Computed values

According to r2SCAN, fcc Cu Σ7 (321)[-111] symmetrical tilt boundary containing Ta (substitutional at the most compressed Cu site, one solute per 0.96 nm²) (remark: this method missed its lab check) has a segregation energy from a substitutional site in bulk Cu (negative if bound) of 0.41 eV.